| formula | space group | theory | mean atomic volume [Å³ per atom] |
|---|---|---|---|
| trigonal SrGe₂Te₃ | P-3m1 | DFT (r2SCAN) | 30.4 |